Simulation summary

[r2SCAN+rVV10] L12 AuCu₃ in Pm3̄m, cubic, Mg_Cu, 1/24 substitution (remark: doubtful): density of states N(E) averaged over approximately EF ± 0.4 eV = 0.290 states/eV per atom